Calculated properties

* monoclinic (P21/c) ZrO2 with Si on 3.12% of the cation sites and uncompensated vacancies on 3.12% of the O sites, stress-free, one quasi-random Zr31SiO62 cell: PBEsol (remark: not checked against measurements) one third of the trace of the static dielectric tensor at fixed strain 21.3, average ion-clamped dielectric constant ε<sub>∞</sub> 5.84, lowest principal static dielectric constant at constant strain 18.3, intermediate principal value of the clamped static dielectric tensor 21.4, highest principal component of the static clamped-strain permittivity 24.3
* α-quartz SiO<sub>2</sub>, silicon–oxygen divacancy (V<sub>Si</sub>–V<sub>O</sub>), charge -1, spin 1/2, about C1 symmetry, nucleus: Si with 4 O at 1.60 to 1.62 Å, 6.52 Å from the atom with the most spin: HSE06 (remark: the isotropic part lacks core polarization) ²⁹Si HFC A<sub>xx</sub> (principal value of smallest magnitude) -1.11 MHz, ²⁹Si principal hyperfine coupling constant (intermediate in magnitude) -1.19 MHz, ²⁹Si HF tensor principal value A<sub>ii</sub> (largest in magnitude) -2.42 MHz
* F-loss channel forming ClF<sub>3</sub>⁻ in DEA to gaseous ClF<sub>4</sub>: PBE0-D3(BJ)//ωB97X-D3(BJ) (remark: not checked against measurements) 0 K thermochemical limit for the reaction -2.83 eV
* perovskite cell of 8 CaTiO<sub>3</sub> units with co-substitution of 1 Ti by Sc and 1 O by F, minimum-energy configuration among those sampled, fully optimized, P1 symmetry, a ≤ b ≤ c in pseudocubic notation: PBEsol (remark: the same calculation in PBEsol on the r2SCAN+rVV10 structure missed its lab check) electronic contribution to the permittivity along a 5.78, ε<sub>∞</sub> (E ∥ b) 5.81, electronic (ion-clamped) permittivity along c 5.55
* 4H-SiC, interstitial Fe atom (Fe<sub>i</sub>), μ<sub>tot</sub>(q = +1) = 3 μB, μ<sub>tot</sub>(q = 0) = 2 μB, q = 0 in a metastable atomic configuration: r²SCAN (remark: such barriers missed their lab check, and real ones can be far lower) Marcus barrier height for hole trapping at the defect with charge 0 0.63 eV
* PH<sub>2</sub>⁺ + Br + 2e⁻ channel in electron ionization of gaseous PH<sub>2</sub>Br: ωB97M-V//ωB97X-D3(BJ) (remark: not checked against measurements) 0 K thermochemical limit for the reaction 12.39 eV
* gas-phase dissociative electron attachment e⁻ + 1-C6H12 → CH2CHCH2CH2CH2⁻ + CH3, parent molecule: 1-hexene: B2GP-PLYP-D3(BJ)//ωB97X-D3(BJ) (remark: not checked against measurements) 0 K thermochemical limit for the reaction 3.65 eV
* gas-phase reaction IrCp(C2H4)(CO) → IrCp(C2H4) + CO: ωB97M-V//PBE0-D3(BJ) (remark: not checked against measurements) BDE at 298 K 239.3 kJ mol⁻¹, ΔG<sub>r</sub> at 298 K and 1 bar 192 kJ mol⁻¹, ΔG<sub>r</sub> at 500 K and 1 bar 159 kJ mol⁻¹, ΔG<sub>r</sub> at 700 K and 1 bar 127 kJ mol⁻¹
* the gas-phase dissociation BMe2(NCO)⁻ → BMe(NCO) + CH3⁻: ωB97M-V//ωB97X-D3(BJ) (remark: not checked against measurements; the ion is at best metastable) E<sub>diss</sub> at 0 K 4.07 eV
* layered hexagonal AlN doped with 4.17 cat% Gd, held flat, zero pressure, one Al<sub>46</sub>Gd<sub>2</sub>N<sub>48</sub> SQS: r²SCAN+rVV10 mean atomic charge of Al from Bader analysis 2.52 e, mean atomic charge of Gd from Bader analysis 1.84 e, mean atomic charge of N from Bader analysis -2.49 e
* two-atom system of uncharged Ca and Cd in free space, lowest state found, referenced to the free atoms: scalar-relativistic CCSD(T) (remark: not checked against measurements) two-body interaction energy at 0.7 Å separation 569.6 eV, two-body interaction energy at 0.8 Å separation 341.0 eV, two-body interaction energy at 0.9 Å separation 214.6 eV, two-body interaction energy at 1 Å separation 140.9 eV, two-body interaction energy at 1.1 Å separation 95.10 eV, two-body interaction energy at 1.2 Å separation 65.33 eV
* gas-phase dissociation AlMe(dmae) → Al(dmae) + CH3, dmae: 2-dimethylaminoethoxo: ωB97M-V//ωB97X-D3(BJ) (remark: not checked against measurements) bond dissociation energy D_0 1.67 eV
* polar orthorhombic (Pca21) HfO<sub>2</sub> with Si on 6.25% of the cation sites, (001) epitaxial film, -2% biaxial strain, alloy modeled by one Hf<sub>30</sub>Si<sub>2</sub>O<sub>64</sub> SQS: r²SCAN+rVV10 volume per cation 32.08 Å³, average polar distortion amplitude per anion, measured from the fluorite positions 0.254 Å, σ<sub>∥</sub> (mean in-plane stress, tensile positive) -8.5 GPa
* clean anatase TiO<sub>2</sub>(101), etch step HCl(g) → Cl (on 1 Ti) + H (on 1 O) (HCl splitting its H-Cl bond, starting over Ti and O), 1.16 nm² slab cell: r²SCAN+rVV10 net Bader charge on the reacting Ti atom at the saddle point 2.32 e, net Bader charge on the reacting O atom at the saddle point -1.13 e, net Bader charge on the reacting Cl atom at the saddle point -0.52 e, net Bader charge on the reacting H atom at the saddle point 0.48 e
* cleavage of the Si–O bond by aqueous H<sub>2</sub>F<sub>3</sub>⁻ in the Si(OSiH<sub>3</sub>)<sub>3</sub>-OH cluster model of SiO<sub>2</sub>, 3 extra explicit H2O, [etchant] = 1 M, associative pathway: ωB97M-V/SMD//B3LYP-D4 (remark: this method missed its lab check) electronic complexation energy (reactant complex minus separated reactants) -38.8 kJ mol⁻¹, ΔE<sub>el</sub>(separated reactants → TS1, Si–F formation + H transfer) -18.6 kJ mol⁻¹, ΔE<sub>el</sub>(separated reactants → intermediate adduct) -61.3 kJ mol⁻¹, electronic energy ΔE of the second TS (rupture of the Si–O bond) measured from the separated reactants -46.3 kJ mol⁻¹, electronic energy of the exit-channel complex relative to the separated-reactant asymptote -88.8 kJ mol⁻¹
* gaseous MoHCl3(NCMe)2, NCMe: acetonitrile: PBE0-D3(BJ) d_Mo-H (central atom-ligand bond) 1.680 Å, shortest Mo-Cl distance, centre to ligand 2.304 Å, largest Mo-Cl separation between central Mo and a ligand Cl 2.337 Å, d_Mo-N (central atom-ligand bond) 2.167 Å, partial charge on the central Mo from IAO population analysis 1.08 e, Bader charge of the central Mo atom 1.90 e